Computed values

* gas-phase dissociative electron attachment e⁻ + Ir(hfac)(CO)2 → Ir(hfac)(CO)⁻ + CO, hfac: hexafluoroacetylacetonato: ωB97M-V//ωB97X-D3(BJ) (remark: not checked against measurements) thermochemical reaction threshold ΔE(0 K) 0.40 eV
* indium gallium zinc oxide (ZnInGaO$_{4}$) (R3m), Sb on the Ga site (Sb$_\text{Ga}$), modeled as ordered, uncharged defects at 1E20/cm³: PBEsol (partly with r2SCAN force constants) + T-matrix and Boltzmann transport (remark: the same calculation in r2SCAN missed its lab check; the real, disordered material conducts heat much less well) average phonon-defect scattering rate at 0.5 THz 0.096 ns⁻¹, average phonon-defect scattering rate at 1 THz 3.4 ns⁻¹, average phonon-defect scattering rate at 1.5 THz 140 ns⁻¹, average phonon-defect scattering rate at 2 THz 120 ns⁻¹, average phonon-defect scattering rate at 3 THz 52 ns⁻¹, average phonon-defect scattering rate at 4 THz 42 ns⁻¹
* LaCoSi$_{3}$ (I4mm), after r2SCAN structural relaxation: PBEsol areal ballistic conductance for transport normal to the (001) plane 0.360 ×10¹⁵ S/m², areal ballistic conductance for transport normal to the (100) plane 0.422 ×10¹⁵ S/m², areal ballistic conductance for transport normal to the (110) plane 0.437 ×10¹⁵ S/m², areal ballistic conductance for transport normal to the (101) plane 0.428 ×10¹⁵ S/m², areal ballistic conductance for transport normal to the (111) plane 0.436 ×10¹⁵ S/m²
* amorphous indium-zinc oxide (1:1 In:Zn), In atom (bonded to 5 O at 2.07 to 2.29 Å), quenched structure 1, no defects: LAK on r2SCAN geometries (remark: such values missed their lab check, which had only other elements; a learned potential made the glass) quadrupole coupling constant C_Q of ¹¹⁵In -228 MHz
* the reaction CH2NH* → CH2* + NH* on Al/Rh-terminated RhAl(110): optB88-vdW//rev-vdW-DF2 (remark: the same calculation in rev-vdW-DF2 missed its lab check) E$_{a}$ from the adsorbed reactant 0.96 eV, energy of the activated complex relative to the reactant in the gas phase -0.37 eV
* gas-phase reaction LaCl$_{3}$⁻ → LaCl$_{2}$⁻ + Cl: ωB97M-V//ωB97X-D3(BJ) (remark: not checked against measurements) reaction energy for dissociation at 0 K 5.46 eV
* rutile tin dioxide (P4$_{2}$/mnm), defect pair of a H interstitial defect and a Sn vacancy defect (H$_\text{i}$–Vac$_\text{Sn}$), charge -2, spin 1/2, about C1 symmetry, nucleus: Sn with 6 O at 2.06 to 2.08 Å, 3.58 Å from the atom with the most spin: HSE06 (remark: the isotropic part lacks core polarization) Fermi contact term of the ¹¹⁹Sn hyperfine interaction 20.8 MHz, axial hyperfine parameter b(¹¹⁹Sn) in A∥ = a + 2b -0.81 MHz
* gas-phase reaction HMe-amd → CH3NCCH2 + CH3NH2, HMe-amd: N,N'-dimethylacetamidine: PBE0-D3(BJ) (remark: the same calculation in ωB97M-V missed its lab check on main-group barriers) activation enthalpy at 298 K (one step) 304.0 kJ mol⁻¹, activation entropy at 298 K and 1 bar (one step) -13 J/(mol K)
* pristine TiN (100) facet, C atom (bonded to 2 O and C) of intact adsorbed acetic acid, adsorbed at an areal density of 0.86/nm²: r2SCAN on r2SCAN+rVV10 geometries net Bader charge of the carbon atom in the ground state 1.60 e, QTAIM charge of C in the presence of the core hole, including the hole's charge 0.32 e, increase in the adsorbate's Bader electron population with the core hole (an overestimate of the charge transfer) 1.11
* the gas-phase dissociation CHF=CF → C2HF + F, parent molecule: 1,2-difluorovinyl radical: CCSD(T)//ωB97X-D3(BJ) (remark: not checked against measurements) BDE(0 K) 2.30 eV
* 180° domain wall on (010) in ferroelectric orthorhombic Pca2_1 HfO$_{2}$ with Ti substituted for Hf at the wall, opposite tetragonal-mode signs in the two domains, no polar-layer offset (locally Pbca), q = 0, defect at nonpolar parent coordinates (0, 0, 0), 53 Å² of DW per defect: LDA on r2SCAN+rVV10 geometries (remark: not checked against measurements) binding energy of the defect to the domain wall, positive for attraction 0.007 eV, absolute difference in defect energy between the two domains 0.000 eV
* entrance-channel complex of the gas-phase RhCl(CO) + HI → RhHClI(CO) oxidative addition, triplet spin state: PBE0-D3(BJ)//ωB97X-D3(BJ) (remark: not checked against measurements) relative enthalpy ΔH at 298 K (isolated reactants taken as zero) -50.1 kJ mol⁻¹